Calculated properties

compound  case  method  remark  result
bare Ru(0001) surface  reaction Ru(dmpd)2 → C14H21Ru* + H* (by C-H scission; Ru(dmpd)2 = bis(2,4-dimethylpentadienyl)ruthenium), 1.01 nm² cell  optB88-vdW//r2SCAN+rVV10  not checked against measurements  reaction energy (from the separated reactants to the adsorbed products, with the surface annealed) -3.37 eV
dissociation of adsorbed SiF(CH₃)₃ into adsorbed Si(CH₃)₃ and F on Mo(110)  -  rev-vdW-DF2  not checked against measurements  reaction energy (each species adsorbed separately) -0.56 eV